Computed values

(110)-oriented B1 PbSe surface, 13.2 Å slab by LDA → ionization energy 4.96 eV